First-principles data

Ir2BiSbSe2 in P21, #4 was studied in PBEsol, where its hole eff. mass (directional harmonic avg.) equals 0.348 mₑ, its median photon energy hν for optical transitions equals 2.888 eV and its ΔE_mix vs. P213 IrBiSe and P213 IrSbSe equals 5.652 meV per atom.